RuAl(100) on top of CuBSe2(110) / r2SCAN+rVV10 with HSE06 band edges (remark: this method failed a lab check: a barrier's change between two metals on one substrate) / Φ_Bn: 1.55 eV / Φ_Bp: 0.791 eV
Xe(100)/GaAs(100) stack, coincidence cell 2 / r2SCAN+rVV10 / work per unit area to separate the interface into two free surfaces: 0.156 J/m^2 / shortest interatomic distance across the interface: 3.71 angstrom / interface dipole potential step ΔV: -0.282 eV
SrTiO3(100)/Cu3NbSe4(100) heterojunction / r2SCAN+rVV10 with HSE06 band edges / valence band lineup (SrTiO3 measured from Cu3NbSe4): -1.21 eV / conduction band lineup (SrTiO3 measured from Cu3NbSe4): -0.0279 eV
F-43m ZnTe(110) on Pnma GeSe(001) / r2SCAN+rVV10 / work per unit area to separate the interface into two free surfaces: 0.273 J/m^2 / shortest interatomic distance across the interface: 2.48 angstrom / interface dipole potential step ΔV: 0.0764 eV